{"compound": "SrAg4", "space_group": "I4/mmm", "system": "-0.8% biaxial strain in the (100) plane", "method": "r2SCAN meta-GGA", "density of states within about 0.2 eV of the Fermi level [states/eV per atom]": 0.339, "energy relative to the unstrained cell [meV/atom]": 0.266, "mean in-plane stress, positive in tension [GPa]": -0.267}
{"compound": "MnO3Cl", "space_group": "Cmc2_1", "system": "at 6 GPa", "method": "rVV10", "theoretical smallest direct gap [eV]": 1.448}
{"compound": "C34H24Te2", "space_group": "C2/c", "method": "r2SCAN+D3(BJ)", "density [g/cm³]": 1.875, "mean distance to the nearest neighbour [Å]": 1.168, "lattice constant b [Å]": 5.377, "β of the conventional cell [°]": 118.4, "mean distance from the Te site to its 2 nearest neighbours [Å]": 2.088}
{"compound": "gamma-MnS", "method": "HSE06 hybrid DFT", "remark": "not the ground state", "net magnetic moment [μB/atom]": 2.5}
{"compound": "delafossite CuGaO2", "method": "HSE06 hybrid DFT", "mean electron effective mass [m_e]": 0.46}
{"compound": "BaZn3Si", "space_group": "P4/nmm", "method": "r2SCAN meta-GGA", "bulk modulus [GPa]": 46}
{"compound": "Sc2MnCuSn4", "space_group": "Amm2", "method": "SevenNet-l3i5 (machine-learned potential)", "bulk modulus [GPa]": 61}
{"compound": "Ag5Li3", "space_group": "P4/mmm", "system": "+0.5% biaxial strain in the (110) plane", "method": "r2SCAN meta-GGA", "density of states within about 0.2 eV of the Fermi level [states/eV per atom]": 0.325, "energy relative to the unstrained cell [meV/atom]": 0.004, "mean in-plane stress, positive in tension [GPa]": 0.165}